wurtzite ZnO (P63mc), Ga on Zn's site next to a vacancy of Zn, charge +1, spin 1, about Cs symmetry, nucleus: Zn with 4 O at 1.94 to 2.00 Å, 2.0 Å from the atom with the most spin, mean of 2 alike, the higher in isotropic coupling's size of 2 such; PBEsol on HSE06 geometries; zinc-67 nuclear quadrupole coupling constant (NQCC) 11.9 MHz; net spin within the atom's Voronoi cell 0.018 electrons
InGaZnO4 (P2/m), N on O's site next to Sn on Ga's site, Ga and Zn ordered in rows, charge +1, spin 1/2, on the O site with 2 Ga and 2 Zn at a mean 2.03 Å, about C1 symmetry, nucleus: Zn with 3 O at 1.95 to 1.99 Å and 1 N at 1.98 Å, 1.98 Å from the atom with the most spin; HSE06 hybrid DFT; zinc-67 nuclear quadrupole coupling constant (NQCC) 8.52 MHz; η 0.62; net spin within the atom's Voronoi cell 0.004 electrons; local s-channel spin population (PAW-sphere projection) -0.005 electrons; p-orbital spin population in the atom's PAW sphere -0.005 electrons; d-projected spin magnetization within the atom's PAW sphere 0.012 electrons
cubic diindium trioxide, Zn_In-H_i, charge +1, spin 1/2, on the In site with 6 O at a mean 2.19 Å, about C1 symmetry, nucleus: Zn with 4 O at 1.97 to 2.12 Å, part of the defect, 2.61 Å from the atom with the most spin; PBEsol on HSE06 geometries; zinc-67 nuclear quadrupole coupling constant (NQCC) -9.17 MHz; net spin within the atom's Voronoi cell 0.021 electrons